r2SCAN gives Ir3 Ru1 W4 (Fmm2) a density of electronic states g(E) within roughly 0.4 eV on either side of the Fermi level of 0.719 states/eV per atom and an enthalpy of mixing ΔH_mix from the Pmma end members WIr and WRu of -6.290 meV/atom.
r²SCAN-L gives a neutral Sb-on-Ir antisite in LaIrSbO (P4/nmm) (32-atom cell) a density of electronic states g(E) within roughly 0.4 eV on either side of the Fermi level of 0.300 states/eV per atom.